{"formula": "•N≡Ga3 center near the Si3N4 interface with polar GaN surfaces", "case": "0.8 Å into the GaN from interface 2, the N face, (000-1), of GaN against Si3N4, total charge 0, reaction: N-H + H′2 → N-H′ + HH′", "xc": "HISS", "remark": "one path at one site in one model; more than one step, with one saddle converged; not checked against measurements", "energy of the transition state relative to the neutral passivated site alone and H2 in the gas [eV]": 2.34}